DFT results

formula  method  remark  result
rhombohedral Ba2PCl(10-14) deposited on matlockite-type barium hydride bromide (001)  r²SCAN+rVV10  -  work of interfacial separation 0.541 J/m²; d_min (film–substrate) 3.14 Å; dipole potential step across the interface -1.12 eV
Pnma HfSi(110) on P63/mmc MoTe2(0001)  r²SCAN+rVV10  this method failed a lab check: work of separation  work of interfacial separation 0.676 J/m²
Fm-3m Pt(110) on Im-3m W(110), fit 3  r²SCAN+rVV10  -  work of interfacial separation 5.39 J/m²; d_min (film–substrate) 2.47 Å; contact potential Vc 0.534 eV
Fm-3m Co(111) on R-3m GeSb2Te4(0001)  r²SCAN+rVV10  this method failed a lab check: work of separation  work of interfacial separation 1.35 J/m²